Task: estimate the HSE06 on r²SCAN geometries result for a Zn atom (bonded to 4 O at 1.87 to 2.23 Å) in InGaZnO4 in a low-density amorphous state at 5.24 g/cm³ (defect-free, melt-quenched sample 7) (remark: such values missed their lab check; a learned potential made the glass).
Answer: ⁶⁷Zn quadrupolar coupling constant C_Q -33.3 MHz